First-principles data

hybrid DFT (HSE06) predicts that Bi2Ga2S3Te3 (R3m) has a calculated smallest direct gap of 0.732 eV.

M06 gives Ga2AlB3N6 (P-62m) a calculated smallest direct gap of 4.201 eV.

HSE03 gives Ge4SeTe3 (Pmc2_1) ((001) biaxial strain, ε∥ = +3%, ε⊥ = 0) a calculated smallest direct gap of 0.760 eV.

DFT (LDA) gives TiMnO3 (R3c) ((0001) biaxial strain, ε∥ = -2.4%, ε⊥ = 0) a calculated smallest direct gap of 0.977 eV.